Simulation summary

Within DFT (r2SCAN), GdY3Te4I4 (Cmm2) is found to have a volume of 40.5 Å³/atom.
Within DFT (r2SCAN), Pr3DyO6 (R-3) is found to have a density of 6.64 g/cm³ and an energy above competing phases of -3 meV/atom.